{"formula": "loss of one H atom from adsorbed CH3CH(CH)N to the Co/Si-terminated CoSi2(110) surface, leaving CH3C(CH)N* and H*", "xc": "RPBE//rev-vdW-DF2", "remark": "not checked against measurements", "energy of reaction with all species adsorbed separately [eV]": -0.01}
{"formula": "amorphous Ga-Zn-O with Ga:Zn = 1:5", "case": "O atom (bonded to 4 Zn; 2.89 Å from the defect) at an O vacancy holding two H (charge 0; as two H on metals; the missing O was bonded to 2 Ga and 1 Zn; nearest metals Ga at 1.8 Å, Zn at 2.0 Å, Ga at 2.8 Å, Zn at 3.2 Å and Zn at 3.3 Å)", "xc": "HSE06 on r2SCAN geometries", "remark": "such values missed their lab check; a learned potential made the glass; includes a lasting rearrangement of the glass; the sign means little, as η is near 1", "¹⁷O quadrupole coupling constant (C_Q) [MHz]": 1.11}